Computed values

monoclinic hafnia [P2$_1$/c, monoclinic], La$_{Hf}$-Zr$_{Hf}$, charge +1, spin 1, about C1 symmetry, nucleus: Hf with 7 O at 2.02 to 2.45 Å, 5.06 Å from the atom with the most spin by DD-PBE0 on HSE06 geometries => N↑ − N↓ in the atom's Voronoi cell -0.013 electrons
3C-silicon carbide, substitutional vanadium on the Si site, 3C polytype, charge -1, spin 1, about Td symmetry, nucleus: V with 4 C at 2.02 Å, part of the defect and with the most spin by DD-PBE0 on HSE06 geometries => N↑ − N↓ in the atom's Voronoi cell 1.828 electrons